Simulation summary

beta-silicon nitride, H interstitial next to a B-for-Si substitution, charge -1, spin 1/2, about C1 symmetry, nucleus: N with 1 B at 1.62 Å and 2 Si at 1.73 Å, 2.35 Å from the atom with the most spin by r2SCAN on HSE06 geometries (remark: this charge is never the stable one; in a test radical the isotropic part was over 25% off the all-electron value) → isotropic ¹⁴N hyperfine coupling a 8.74 MHz, axial ¹⁴N hyperfine coupling b (A∥ = a + 2b) 4.56 MHz
tetragonal rutile tin dioxide, C-for-Sn substitution, 1×10²⁰ cm⁻³ neutral defects, carbon relaxed off-site into a vacancy–interstitial-like configuration by HSE06 (partly with r2SCAN force constants) + T-matrix and Boltzmann transport (remark: the same calculation in r2SCAN missed its lab check) → mean phonon-defect scattering rate (1.5 THz) 9.0 ns⁻¹, mean phonon-defect scattering rate (2 THz) 38 ns⁻¹, mean phonon-defect scattering rate (3 THz) 170 ns⁻¹, mean phonon-defect scattering rate (4 THz) 130 ns⁻¹, mean phonon-defect scattering rate (6 THz) 200 ns⁻¹, mean phonon-defect scattering rate (8 THz) 140 ns⁻¹
bixbyite indium(III) oxide, F-for-O substitution, BTE-RTA, T = 300 K, q = +1, n_def = 1e20 cm⁻³, carrier-phonon scattering not included by r2SCAN + T-matrix and Boltzmann transport (remark: this method missed its lab check on dopants that give free carriers; the defect's scattering is probably a little low; the change in the bonds probably reaches beyond the atoms calculated) → phonon frequency (below which 50% of the heat is carried) 1.5 THz, phonon mean free path (below which 50% of the heat is carried) 120 nm
interstitial H in a Ti3AlC(001)/a-HfO2/Ti3AlC(001) stack, interface 1, 4.0 Å on the electrode side, density per area 7.2×10¹³ cm⁻² by HSE06 (remark: one site in one model; run without spin; only its sign was checked against measurements) → shift of the electron barrier (positive if the effective work function rises) 0.02 eV
pristine Ru(0001), reaction CCTBA → Co2(CO)6* + C6H10* (CCTBA = dicobalt hexacarbonyl tert-butylacetylene), A = 1.01 nm² per cell by r2SCAN+rVV10 (remark: crowded by its periodic images; the saddle covers only part of the step; the saddle may be that of another motion) → Co-C distance at the transition state (a bond that the reaction breaks, shortest of 4) 1.94 Å, Co-C distance at the transition state (a bond that the reaction breaks, longest of 4) 2.88 Å, lower bound on the transition state's imaginary frequency 154 cm-1
isolated system of one neutral germanium atom and one neutral antimony atom, most stable electronic state found, E = 0 for the dissociated atoms by scalar-relativistic Hartree-Fock (remark: not checked against measurements) → interaction energy (2.2 Å apart) 0.095 eV
HZO in No. 4, Cu-for-Hf substitution, atomically ordered alloy by HSE06 (remark: a further charge may be stable; this method missed its lab check) → lowest stable charge -3 e
gaseous ReOBr, name: bromooxorhenium by binary-encounter-Bethe (BEB) theory on Hartree-Fock orbitals with an ωB97M-V threshold (remark: not checked against measurements; Hartree-Fock's electronic state may differ from DFT's) → electron-impact ionization rate coefficient (Maxwellian electrons, kT = 2 eV) 2.7e-16 m³/s, electron-impact ionization rate coefficient (Maxwellian electrons, kT = 3 eV) 2.2e-15 m³/s, electron-impact ionization rate coefficient (Maxwellian electrons, kT = 5 eV) 1.4e-14 m³/s, electron-impact ionization rate coefficient (Maxwellian electrons, kT = 10 eV) 7.1e-14 m³/s